DFT results

r²SCAN ΔSCF on r²SCAN+rVV10 geometries gives an F atom (in ClF; bonded to Cl) of reacted ClF3 (split into ClF2 (on O and Zn) and F (on Zn)) on fluorinated wurtzite ZnO(101̄0) with 11.9 F per nm² (at a coverage of 0.75/nm²) (remark: not checked against measurements; the surface is metastable, as it has a lower form; other products may be lower) an initial-state contribution to the F 1s core-level shift relative to F bonded to Cl in gaseous ClF₃, a mean over 3 such atoms of 1.91 eV.